First-principles data

ωB97M-V/SMD//B3LYP-D4 with 12 explicit outer waters plus a DLPNO-CCSD(T) correction found without them run on ligand-exchange equilibrium [AsO2(HO2)(OH)]⁻ + H2O2 ⇌ [AsO2(HO2)2]⁻ + H2O in water, ligand, in any protonation state: peroxide (remark: not checked against measurements, and ωB97M-V/SMD's mean absolute error on binding constants is 1.8 log units) finished: base-10 logarithm of the equilibrium constant at 25 °C = -1.6
ωB97M-V/SMD//B3LYP-D4 with no outer waters run on ligand-exchange equilibrium [B(OH)4]⁻ + HF ⇌ [BF(OH)3]⁻ + H2O in water (remark: not checked against measurements, and ωB97M-V/SMD's mean absolute error on binding constants is 8.1 log units) finished: base-10 logarithm of the equilibrium constant at 25 °C = 10.3, ΔrG⦵(25 °C) = -58.7 kJ/mol
r2SCAN-D4/SMD//B3LYP-D4 with no outer waters run on the aqueous equilibrium [TaO(OH)4(H2O)]⁻ + HF ⇌ [TaF(OH)5]⁻ + H2O (remark: not checked against measurements, and ωB97M-V/SMD's mean absolute error on binding constants is 8.1 log units) finished: base-10 logarithm of the equilibrium constant at 25 °C = 12.4
ωB97M-V/SMD//B3LYP-D4 with no outer waters run on aqueous equilibrium [Sb(OH)4]⁻ + C2H2O4 ⇌ [Sb(C2O4)(OH)2]⁻ + 2 H2O, ligand, in any protonation state: oxalate (remark: not checked against measurements, and ωB97M-V/SMD's mean absolute error on binding constants is 8.1 log units) finished: base-10 logarithm of the equilibrium constant at 25 °C = 19.6, ΔrG⦵(25 °C) = -111.8 kJ/mol
ωB97M-V/SMD//B3LYP-D4 with 12 explicit outer waters run on binding of C6H8O7 to [Ge(OH)4] in water to give [Ge(C6H6O7)(OH)2(H2O)2], ligand, in any protonation state: citrate (remark: not checked against measurements, and ωB97M-V/SMD's mean absolute error on binding constants is 1.8 log units) finished: base-10 logarithm of the equilibrium constant at 25 °C = 2.4, ΔrG⦵(25 °C) = -13.7 kJ/mol
ωB97M-V/SMD//B3LYP-D4 with no outer waters run on aqueous ligand exchange reaction [TiO(C2O4)(OH)2]²⁻ + C2H2O4 → [Ti(C2O4)2(OH)2]²⁻ + H2O, ligand, in any protonation state: oxalate (remark: not checked against measurements, and ωB97M-V/SMD's mean absolute error on binding constants is 8.1 log units) finished: base-10 logarithm of the equilibrium constant at 25 °C = 17.5, ΔrG⦵(25 °C) = -99.8 kJ/mol
ωB97M-V/SMD//B3LYP-D4 with no outer waters run on reaction [Ti(OH)4(H2O)2] + C2H6O2 ⇌ [Ti(C2H5O2)(OH)3] + 3 H2O in aqueous solution, ligand, in any protonation state: ethylene glycol (remark: not checked against measurements, and ωB97M-V/SMD's mean absolute error on binding constants is 8.1 log units) finished: base-10 logarithm of the equilibrium constant at 25 °C = 5.0, ΔrG⦵(25 °C) = -28.5 kJ/mol
ωB97M-V/SMD//B3LYP-D4 with 12 explicit outer waters plus a DLPNO-CCSD(T) correction found without them run on ligand-exchange equilibrium [BF2(OH)2]⁻ + HF ⇌ [BF3(OH)]⁻ + H2O in water (remark: not checked against measurements, and ωB97M-V/SMD's mean absolute error on binding constants is 1.8 log units) finished: base-10 logarithm of the equilibrium constant at 25 °C = 4.2
ωB97M-V/SMD//B3LYP-D4 with 12 explicit outer waters run on the aqueous equilibrium [AsO2(OH)2]⁻ + C6H6O2 ⇌ [As(C6H4O2)(OH)4]⁻, ligand, in any protonation state: catecholate (remark: not checked against measurements, and ωB97M-V/SMD's mean absolute error on binding constants is 1.8 log units) finished: base-10 logarithm of the equilibrium constant at 25 °C = -3.0, ΔrG⦵(25 °C) = 17.3 kJ/mol
DLPNO-CCSD(T)/CBS//B3LYP-D4 plus ωB97M-V/SMD solvation with no outer waters run on the aqueous equilibrium [MoO3(C2H3O2)(OH)]²⁻ + C2H4O2 ⇌ [MoO3(C2H3O2)2(H2O)]²⁻, ligand, in any protonation state: acetate (remark: not checked against measurements, and ωB97M-V/SMD's mean absolute error on binding constants is 8.1 log units) finished: base-10 logarithm of the equilibrium constant at 25 °C = 2.7
PBE0-D3(BJ)/SMD//B3LYP-D4 with no outer waters run on ligand exchange [VO2(H2O)4]⁺ + H2O2 → [VO(O2)(H2O)4]⁺ + H2O in water, ligand, in any protonation state: peroxide (remark: not checked against measurements, and ωB97M-V/SMD's mean absolute error on binding constants is 8.1 log units) finished: base-10 logarithm of the equilibrium constant at 25 °C = 6.7
ωB97M-V/SMD//B3LYP-D4 with no outer waters run on reaction [Si(OH)4] + C6H6O ⇌ [Si(C6H5O)(OH)3] + H2O in aqueous solution, ligand, in any protonation state: phenolate (remark: not checked against measurements, and ωB97M-V/SMD's mean absolute error on binding constants is 8.1 log units) finished: base-10 logarithm of the equilibrium constant at 25 °C = -3.7, ΔrG⦵(25 °C) = 21.0 kJ/mol